Computed values

compound  symmetry  system  method  remark  result
electron-impact cracking of ReOF gas to ReO⁺ + F + 2e⁻  -  -  PBE0-D3(BJ)//ωB97X-D3(BJ)  not checked against measurements; a ground state's spin is unsure  thermochemical threshold energy at 0 K 14.19 eV
S atom loss from gaseous OsS3 to form OsS2  -  -  PBE0-D3(BJ)//ωB97X-D3(BJ)  not checked against measurements  bond dissociation energy at 0 K 4.85 eV
a-SiO2 (4.1 OH/nm²)  -  reaction [CH3O3S]* + MoCl5 → Cl* + [CH3O3S]MoCl4 at a full inhibitor layer of methanesulfonic acid (bound by MeSO3H + OH* → CH3SO3* + H2O; 3.4 per nm²), less one molecule per cell,, 1.45 nm² cell  HSE06-D3(BJ)//r2SCAN+rVV10  not checked against measurements; a higher saddle may lie on the way; from a constrained structure, not a true saddle; one patch of a glass that a learned potential made; the slab has a lower form  transition-state energy (relative to the separated reactants) 0.45 eV; activation barrier (from the adsorbed state) 1.46 eV
isolated neutral Rh–Pb atom pair  -  lowest electronic state found, head-on collision, by centre-of-mass energy  scalar-relativistic r2SCAN  not checked against measurements; lacks spin-orbit coupling, which matters here  distance of closest approach (at 1 eV) 1.961 Å; distance of closest approach (at 3 eV) 1.886 Å; distance of closest approach (at 10 eV) 1.730 Å; distance of closest approach (at 30 eV) 1.528 Å; distance of closest approach (at 100 eV) 1.261 Å; distance of closest approach (at 300 eV) 1.006 Å
InGaZnO4 quenched into the amorphous state at 270 K ps⁻¹  -  In atom (with a share of the trapped electrons; neighbours O at 2.14, 2.20, 2.23 and 2.23 Å; nearest metal Zn at 2.58 Å; 1.97 Å from the defect) at an O vacancy holding one H (charge -1; as H on metal; the missing O was bonded to 1 In, 1 Ga and 1 Zn; nearest metals Zn at 1.6 Å, In at 2.0 Å, Ga at 2.5 Å, Zn at 3.1 Å and Zn at 3.5 Å)  r2SCAN meta-GGA  such values missed their lab check, which had only other elements; a learned potential made the glass; it may ionize in a larger cell; metals trap two of the electrons, and in HSE06 such forms are almost never as stable as charge +1; includes a lasting rearrangement of the glass  quadrupole coupling C_Q of ¹¹⁵In 365 MHz; field-gradient asymmetry η 0.61
fcc nickel  -  substitutional niobium (Nb_Ni)  RPBE  -  local moment on the solute -0.2 μB; change in the total moment from the defect -4.5 μB
N on O's site in amorphous Ga2O3  -  mean over 10 sites with 3 Ga around the defect's anion, Fermi level at the conduction band minimum, against ½N2 and ½O2  HSE06 hybrid DFT  a learned potential made the glass; not checked against measurements, and a related check on crystals missed  formation energy (charge -1) 3.18 eV
α-tin monoxide  P4/nmm  carbon replacing tin (C_Sn)  HSE06 hybrid DFT  this method missed its lab check  only stable charge 0.00 e
bixbyite In2O3  Ia-3  N on O's site, charge 0, C1 symmetry, atom: the defect's N, with 4 In as neighbours  r2SCAN meta-GGA  -  on-site force constant (stiffest axis, with all other atoms held) 18.4 eV/Å²; on-site force constant (middle axis, with all other atoms held) 10.2 eV/Å²; on-site force constant (softest axis, with all other atoms held) 6.41 eV/Å²
AuAl2  Fm-3m  interstitial Cl, most stable site, Cl taken from Cl2 gas  PBEsol on rescaled r2SCAN geometries  not checked against measurements  solution energy (without zero-point energy) 2.20 eV; solution energy (with zero-point energy from r2SCAN) 2.21 eV
bare Cu(111) surface  -  reaction [C6H6N]* + HfCp2Cl2 → Cl* + [C6H6N]Hf(C5H5)2Cl (HfCp2Cl2 = dichlorobis(cyclopentadienyl)hafnium) at a full inhibitor layer of aniline (bound by aniline → C6H6N* + ½ H2; 5.4 per nm²), 1.48 nm² cell  optB88-vdW//r2SCAN+rVV10  not checked against measurements; a surface atom is drawn up, over an unknown barrier  reaction energy (from the separated reactants to the adsorbed products) 0.04 eV; reaction energy (from the separated reactants to the separated products) 1.42 eV
HCl on amorphous HfO2 bearing 6.7 nm⁻² F  -  coverage 0.84 per nm², intact  r2SCAN+rVV10  not checked against measurements; one small patch, and a learned potential made the glass; the surface is metastable, as it has a lower form; at best metastable, as a reacted form is lower in r2SCAN+rVV10  adsorption energy (negative if bound) -0.64 eV
NH3 adsorbed on hydroxylated rutile SnO2(110), with 4.7 terminal OH and 4.7 bridging OH per nm²  -  coverage 0.78 per nm², intact  RPBE-D3//r2SCAN+rVV10  not checked against measurements; depends on the slab's thickness; at best metastable, as a reacted form is lower in r2SCAN+rVV10  adsorption energy (negative if bound) -0.53 eV
tetragonal Nb5Cu4Si4  I4/m  r2SCAN structure  DFT (PBEsol)  -  ballistic conductance per area (across the (001) plane) 0.305 ×10¹⁵ S/m²; ballistic conductance per area (across the (100) plane) 0.254 ×10¹⁵ S/m²; ballistic conductance per area (across the (110) plane) 0.260 ×10¹⁵ S/m²; ballistic conductance per area (across the (101) plane) 0.301 ×10¹⁵ S/m²; ballistic conductance per area (across the (111) plane) 0.296 ×10¹⁵ S/m²
P incorporated on an interfacial Al lattice site in a commensurate Al3Sc(111)/Ru(0001) heterostructure  -  one solute atom per 0.87 nm², matched at 3:13 surface cells, rotated by 16.1°, Ru strained by 2.7% and 2.7%  r2SCAN meta-GGA  not checked against measurements; an idealized interface, with no sites tried inside the Ru; the conductor would break within itself first  free-surface segregation energy from a substitutional site in bulk Al3Sc (negative if bound) (solute on the Al3Sc fracture surface) -1.25 eV
the aqueous cleavage of the Si-Si bond of Si(OH)3-SiH3 (a cluster model of silicon) by water  -  3 further explicit waters, in pure water, associative path  PBE0-D3(BJ)/SMD//B3LYP-D4  this method missed its lab check  Gibbs energy of the reactant complex relative to the separated reactants (25 °C) 9.2 kJ/mol; Gibbs energy of the first transition state relative to the separated reactants (Si-O forms, 25 °C) 58.6 kJ/mol; Gibbs energy of the first intermediate relative to the separated reactants (adduct, 25 °C) 49.6 kJ/mol; Gibbs energy of the second transition state relative to the separated reactants (Si-Si breaks and H transfer, 25 °C) 94.2 kJ/mol; Gibbs energy of the second intermediate relative to the separated reactants (with the bond broken and a new group on the center, 25 °C) 66.1 kJ/mol; Gibbs energy of the third transition state relative to the separated reactants (3 H transfers, 25 °C) 66.2 kJ/mol
InF6³⁻ (aq)  -  octahedral, singlet  ωB97M-V/SMD//B3LYP-D4 with 12 explicit outer waters  -  total intrinsic atomic orbital charge on the outer waters -0.66 e
(In, H) co-doped anatase TiO2 (2 In_Ti + 2 H_i in 8 f.u.)  -  lowest arrangement found, stress-free, space group P1, the ideal anatase cell's axes a ≤ b  DFT-LDA  not checked against measurements  lattice constant a 3.741 Å; lattice constant b 3.750 Å; lattice constant c 10.169 Å; volume per formula unit 35.66 Å³; largest deviation of a cell angle from 90° 1.2 degrees
gas-phase reaction MoCl5 + H2O2 → Mo(OOH)Cl4 + HCl  -  -  r2SCAN-D4//ωB97X-D3(BJ)  the same calculation in ωB97M-V missed its lab check on activation energies  activation enthalpy at 298 K (from separated reactants, doublet path) -6.1 kJ/mol
V_O with added N near the a-Al2O3/a-InGa3Zn2O8 interface  -  1.1 Å into the amorphous InGa3Zn2O8 from interface 1  HSE06 hybrid DFT  one site in one model; this method missed its lab check  isotropic N-14 hyperfine coupling of the atom with the most spin (charge state +3) 25.4 MHz
process GeS(g) + e⁻ → Ge(g) + S⁺(g) + 2e⁻  -  -  r2SCAN-D4//ωB97X-D3(BJ)  not checked against measurements; an atom's spin-orbit lowering may be too small  thermochemical threshold energy at 0 K 16.07 eV
β-Si3N4(0001) with 6.0 NH2 and 6.0 NH per nm²  -  N atom (in Cl4H5HfN3Ta; bonded to 2 H and Hf; accepting an H bond from N) of the adsorbed product of the step Hf-N-H* + TaCl5 → Hf-N-TaCl4* + HCl (earlier: HfCl4 binds at N-H and loses Cl as HCl, then NH3 replaces the grafted group's Cl with NH2, releasing HCl (three times)), coverage 0.67 per nm²  HSE06 ΔSCF on r2SCAN+rVV10 geometries  its lab check passed, but had no case like this; the product may have lower forms  core-level N 1s binding energy (from the vacuum level of the adsorbate-free surface, calibrated to one measured line) 400.99 eV; core-level N 1s binding-energy shift (relative to the substrate's own line) 0.55 eV
tetragonal Zr2Cu  -  r2SCAN structure  r2SCAN meta-GGA  the lattice has imaginary phonons at 295 K in one or more functionals  ballistic conductance per area (across the (001) plane) 0.358 ×10¹⁵ S/m²; ballistic conductance per area (across the (100) plane) 0.513 ×10¹⁵ S/m²; ballistic conductance per area (across the (110) plane) 0.496 ×10¹⁵ S/m²; ballistic conductance per area (across the (101) plane) 0.504 ×10¹⁵ S/m²; ballistic conductance per area (across the (111) plane) 0.495 ×10¹⁵ S/m²
a-SiO_x with x = 1.5 (simulation cell: Si44O66)  -  reaction Si-O + H2O → Si-OH + H-O of one molecule with one Si-O bond, at one 1.65 Å bond picked for a low transition state, with the attacked Si bonded to 3 O and 1 Si, and the leaving O to 2 Si at an angle of 121° to the bond  transition-state theory on r2SCAN+rVV10  not checked against measurements; the glass is a bond-switching model; may be several orders of magnitude too high; the highest of 2 saddles; no tunnelling or back reaction  log10 of the rate constant in s⁻¹ (once the molecule is beside the bond, 25 °C) -5.4; log10 of the rate per bond in s⁻¹ (in equilibrium with the gas at 1 bar, 25 °C) -5.5